## SrCu2S2 [P-3m1]
rSCAN results
remark: doubtful: it includes the strain energy of another functional's geometry
E_form: -1.08 eV per atom